Computed values

formula  symmetry  method  lattice constant a [Å]  lattice constant c [Å]  measured
Hf5ZrCo4  P4/mmm  PBEsol  3.139  16.63  -
PH4Br  P4/nmm  r2SCAN+D3(BJ)  5.925  4.348  a = 6.042, c = 4.378 Å (tetragonal)